First-principles data

We ran r²SCAN on La₄Zn₃In₅ [Pm, no. 6] and found that its volume is 26.5 Å³ per atom.
When Cs₂Fe(SO₄)₂·2H₂O [P1̄, no. 2] is calculated with r2SCAN+U, the volume is 13.9 Å³ per atom.
When NiRuSi [Pnma, no. 62] is calculated with r²SCAN, the volume is 11.8 Å³ per atom.
When LaAuZn₂ [Amm2, no. 38] is calculated with r²SCAN, the volume is 20.6 Å³ per atom.
We ran r²SCAN on BaMgAg₄Zn₂ [R3̄m, no. 166] and found that its volume is 21.5 Å³ per atom.
We ran r2SCAN+rVV10 on C₁₃H₁₁N₃O₂ [Cc, no. 9] and found that its volume is 9.4 Å³ per atom.
When CaNbRu [P4/nmm, no. 129] is calculated with r²SCAN, the volume is 23.1 Å³ per atom.
We ran r²SCAN on Ti₆ON [P3̄1c, no. 163] and found that its volume is 13.7 Å³ per atom.